{"formula": "gaseous In(OMe)", "case": "name: methoxoindium", "xc": "ωB97M-V without VV10//ωB97X-D3(BJ)", "molecular dipole moment [D]": 1.68}